At the PBE0-D3(BJ)/SMD//B3LYP-D4 level, the aqueous cleavage of the Si-Si bond of Si(AsH2)(SiH3)(OH)-SiH3 (a cluster model of silicon with arsenic) by F⁻ (3 extra explicit H2O, [etchant] = 1 M, associative pathway) (remark: this method missed its lab check; the change with temperature is unreliable) shows a log10 of the reaction rate per bond in 1/s from the Eyring equation at 80 °C with 1 M etchant of 0.0.